Calculated properties

1. α-cristobalite SiO2(101) with 4.9 single silanols per nm², C atom (in a molecule with no bond to the surface; bonded to H and 2 C; one of 3 alike) of intact adsorbed pyridine, coverage 0.61 per nm²: PBEsol ΔSCF on r²SCAN+rVV10 geometries (remark: its lab check passed, but had no case like this) C 1s XPS binding energy referred to the vacuum level of the surface before adsorption and calibrated to a single measured peak 290.85 eV
2. dissociation of adsorbed Al(CH3)3I into adsorbed Al(CH3)3 and I on Cu(111): r²SCAN+rVV10//rev-vdW-DF2 (remark: the same calculation in rev-vdW-DF2 missed its lab check; an adsorbate has partly split; only an estimate, as no saddle converged) activation energy (Ea) relative to the adsorbed reactant state 0.10 eV
3. Cl-terminated m-HfO2(-111) (9.2 Cl nm⁻²), reaction Hf* + 4 Cl* + PEt3(g) → Hf vacancy + HfCl4(PEt3)(g) at a top Hf atom (originally bonded to 4 O and 3 Cl), periodic surface cell, 1.31 nm² in area: r²SCAN+rVV10 (remark: not checked against measurements; includes the strain of a crowded layer; may include a rearrangement of the surface) overall reaction energy per atom removed 0.37 eV
4. SiO2 film on Si3N4, Si atom (bonded to 3 N at 1.69 to 1.79 Å and 1 Si at 2.53 Å; 1.8 Å from the defect's centre; 6.7 Å into the amorphous Si3N4 from the interface) at an N vacancy (charge -1; 5.8 Å into the amorphous Si3N4 from the interface) in a stack: HSE06 ΔSCF (remark: atoms' shifts narrowly missed their lab check; one small model of the interface; the frozen core made Si's shifts 12% too large in test molecules) Si 2p chemical shift from the average binding energy in the bulk-like region of the amorphous Si3N4 in the absence of the defect -0.90 eV